First-principles data

crystal  space group  case  method  remark  result
HI adsorbed on Al/Ni-terminated NiAl(110) precovered with 10.7 O per nm²  -  0.94 nm² cell  rev-vdW-DF2  this method missed its lab check on clean surfaces; the surface itself rearranges; an adsorbed state may be short-lived  E_ads (negative if bound) -0.37 eV
isolated neutral K–Cu atom pair  -  most stable electronic state found, plus sign indicates excess positive charge on the Cu side  scalar-relativistic r2SCAN  -  dipole moment at a separation of 1.1 Å -4.61 D; dipole moment at a separation of 1.2 Å -5.11 D; dipole moment at a separation of 1.3 Å -5.45 D; dipole moment at a separation of 1.4 Å -5.67 D; dipole moment at a separation of 1.5 Å -5.82 D; dipole moment at a separation of 1.6 Å -5.93 D
Ge dangling bond (backed by three O) with added H near the interface of nitrided GeO2 on Ge(001)  -  5.1 angstroms inside the GeO₂ (amorphous) from interface 1  HSE06  one site in one model; the defect moves or rebonds away from this site; a lower structure may be missing; not checked against measurements  binding energy (positive if bound) relative to interstitial H 5.1 Å into the amorphous GeO2 (Fermi level at the VBM of Ge) 0.88 eV; binding energy (positive if bound) relative to interstitial H 5.1 Å into the amorphous GeO2 (Fermi level at mid-gap of Ge) 1.55 eV
reaction Al(N(CH3)2)(hfac)* → Al(N(CH3)2)* + hfac* on Al-terminated θ-CuAl2(001)  -  hfac: hexafluoroacetylacetonate  harmonic transition-state theory on r2SCAN+rVV10//rev-vdW-DF2  the same calculation in rev-vdW-DF2 missed its lab check on barriers; the surface itself rearranges; the barrier may be too low, as DFT didn't follow the whole path; the barrier may be far too high, as the path may not begin at the reactant's lowest pose  lg(k_rev/s⁻¹) at 300 °C, site-normalised, unit coverages 6.4
Al(CH₃)₂F(ads) → Al(CH₃)₂(ads) + F(ads) on RhAl(110) with mixed Al/Rh termination  -  -  harmonic transition-state theory on RPBE//rev-vdW-DF2  -  log₁₀ of the forward rate constant kf (s⁻¹) at 200 °C 7.2; log₁₀ of the forward rate constant kf (s⁻¹) at 300 °C 8.6; log₁₀ of the forward rate constant kf (s⁻¹) at 400 °C 9.5; lg(k_rev/s⁻¹) at 300 °C, site-normalised, unit coverages 13.1; log10 of the reaction probability per incident gas molecule at 300 °C -3.9
amorphous In2O3  -  O atom (bonded to 4 In; 3.51 Å from the defect) at interstitial H (charge -1; as H on metal; nearest metals In at 1.8 Å, In at 2.2 Å, In at 2.8 Å, In at 3.4 Å and In at 3.5 Å)  HSE06 on r2SCAN geometries  such values missed their lab check; a learned potential made the glass; usually not the lowest form at this charge  ¹⁷O quadrupolar coupling constant C_Q 3.59 MHz
cubic Cu  Fm3̄m  unsupported (110) film with a thickness of 0.76 nm, made, 6 atomic layers thick, top surface covered by an ordered chlorine overlayer at 5.5 atoms nm⁻²  r²SCAN  not checked against measurements  adsorption energy per Cl atom relative to ½ Cl₂ (negative = bound, no ZPE) -2.42 eV
amorphous indium gallium oxide with an atomic In:Ga ratio of 3:1  -  Ga atom (bonded to 4 O; 3.15 Å from the defect) at interstitial H (charge -1; as a hydroxyl; nearest metals In at 2.6 Å, Ga at 2.8 Å, Ga at 2.8 Å, In at 2.9 Å and Ga at 3.0 Å)  r²SCAN  such values missed their lab check; a learned potential made the glass; it may ionize in a larger cell; metals trap two of the electrons, and in HSE06 such forms are almost never as stable as charge +1  NQCC C_Q for Ga-71 22.5 MHz; quadrupolar asymmetry 0.84
splitting of adsorbed Al(CH₃CH(CH₂)CH₃)F₂ into surface-bound Al(CH₃CH(CH₂)CH₃)F and one fluorine adatom on the Al/Ir-terminated (110) face of IrAl  -  -  rev-vdW-DF2  -  transition-state Al–F bond length for the bond being broken 3.09 Å; imaginary frequency of the transition state (magnitude, rigid slab) 64 1/cm; Bader charge on the adsorbate in the transition state (net) -0.37 e; zero-point vibrational energy correction to the forward reaction barrier -0.01 eV
gas-phase dissociative ionization e⁻ + TaCl(NMe2) → TaCl⁺ + NMe2 + 2 e⁻  -  -  CCSD(T)//ωB97X-D3(BJ)  not checked against measurements; a ground state's spin is unsure  minimum energy thermochemically required for the reaction at 0 K 11.84 eV
α-cristobalite SiO₂(101) surface with 4.9 single silanol groups per nm²  -  O atom (in C9H17HfN2O3; bonded to O and C; accepting an H bond from O) of the adsorbed product of the step O-Hf(C5H5)(NMe2)2* + O3 → O-Hf(C5H5)(NMe2)(NMeCH2-OOOH)* (earlier: HfCp(NMe2)3 binds at O-H and loses NMe2 as HNMe2), θ = 0.61 nm⁻²  r2SCAN on r2SCAN+rVV10 geometries  the product may have lower forms; less sure, as electrons probably drifted into a level that the hole pulls down  final-state partial charge on O from Bader analysis, including the charge of the core hole -0.32 e; Bader electron gain ΔN of the adsorbate in response to core ionization (overestimates the transferred charge) 0.10
O adatom on Rh(111) precovered with 3.0 CH₂CHCH₂ per nm²  -  slab cell with a surface area of 1.01 nm²  rev-vdW-DF2  -  Bader charge on the adsorbate (net) -0.79 e; work function shift upon adsorption 0.10 eV; highest harmonic vibrational frequency of the adsorbate 458 1/cm
ferroelectric orthorhombic (Pca2_1) Hf₀.₅Zr₀.₅O₂ (001) film sandwiched between short-circuited SrO-terminated SrVO₃(001) electrodes  -  8 cation planes thick, ordered alloy, cubic perovskite SrVO3 strained to fit the film, abrupt single-domain model, polarization counted from cubic fluorite  r2SCAN+rVV10  not checked against measurements; the electrode is strained by up to 6.8%; sensitive to spin  out-of-plane electric field E_film (negative if opposed to the polarization P) 2.0 MV/cm
the gas-phase reaction AsH2(NHtBu) → AsH2(NH2) + Me2C=CH2  -  -  ωB97M(2)//PBE0-D3(BJ)  not checked against measurements  ΔH(298 K) of reaction 71.5 kJ/mol
Si-Si scission by H₃PO₄(aq) (Si model cluster: SiH₂(SiH₃)-SiH₃)  -  adduct-free direct pathway, 1 M etchant, 3 added explicit waters  ωB97M-V/C-PCM//B3LYP-D4  this method missed its lab check  relative Gibbs energy of the pre-reactive complex (25 °C, separated reactants as zero) 37.5 kJ/mol; transition-state free energy relative to infinitely separated reactants at 25 °C (Si–O bond forms as Si–Si bond breaks, with 2 H transfers) 138.4 kJ/mol; G_rel of the product complex (25 °C, reference: infinitely separated reactants) -45.1 kJ/mol
gaseous RuO2(OH)2⁻  -  anion of: dihydroxodioxoruthenium  ωB97M-V//ωB97X-D3(BJ)  -  multiplicity of the electronic ground state 2